intermetallic Cu6Zn6In (C2/m), neutral indium-on-copper antisite defect (InCu) (site 2 of 2), 26-site supercell / rev-vdW-DF2 / density of states within about 0.4 eV of the Fermi level: 0.230 states/eV per atom